Task: estimate the r²SCAN+rVV10 result for LaTh2SbTe2 in P-3m1.
Answer: ρ 8.39 g/cc, decomposition energy (negative if stable) 27 meV/atom, atomization energy per atom 5.50 eV/atom and DOS(EF) 0.77 per eV per atom

Q: What does r²SCAN0 give for BaBr₆Ca₂ in P3̄1m?
A: The E_form is -2.47 eV/atom.

Q: What does r2SCAN give for N₈Sc₇Th in P4/mmm?
A: The ρ is 5.55 g/cc, the atomization energy per atom is 6.56 eV/atom and the DOS(EF) is 0.122 per eV per atom.

Q: What does r2SCAN give for LaZr35 in P6/mmm?
A: The shear elastic modulus is 47 GPa and the Young's modulus E is 121 GPa.

Q: What does r2SCAN give for Co₇Sn₄Zr₄ in I4̄2m?
A: The average volume per atom is 16.1 Å³/atom.

Task: estimate the r2SCAN result for the (1 1 2) AlCu₂Er₆ surface in Immm.
Answer: surface energy σ 1.30 J/m2

Task: estimate the r²SCAN+U result for CaNiO₂ in R3̄m.
Answer: compression modulus 155 GPa

Task: estimate the HSE06 result for Mn₁₁S₁₁SeSr in Cm (remark: the magnetic order is undecided).
Answer: net spin moment 0.21 μB/atom

Task: estimate the r2SCAN result for the (1 1 0) cubic disilver oxide surface (remark: perhaps lowered by a distortion).
Answer: surface energy σ 0.53 J/m2

Q: What does PBEsol give for hafnium(III) nitride (HfN) in P6₃/mmc?
A: The ρ is 14.00 g/cc, the decomposition energy (negative if stable) is 43 meV/atom and the DOS(EF) is 0.23 per eV per atom.
In the lab, HfN (cubic, Fm-3m) shows a density of 13.7 g/cm³ (approximate).

Task: estimate the r2SCAN result for Al₄K₂Si₄Sr in I4/mmm.
Answer: E_form -0.21 eV/atom

Task: estimate the r2SCAN result for Au₇HfMg₈Na₇O₂₈Sb₂Sn₃ in P1.
Answer: calculated bandgap 1.08 eV

Task: estimate the r²SCAN+rVV10 result for ordered Ba₀.₅Sr₀.₅Si₂ in Pnma.
Answer: net spin moment 0.00 μB/atom

Task: estimate the r2SCAN result for Al₂GaNb in I4/mmm.
Answer: net spin moment 0.00 μB/atom

Task: estimate the PBEsol result for the (101) surface of Sc4Mo12N21 in Cm.
Answer: surface energy σ 2.49 J/m2

Task: estimate the r²SCAN+rVV10 result for Mo₂O₈Si in C222₁.
Answer: E_form -2.20 eV/atom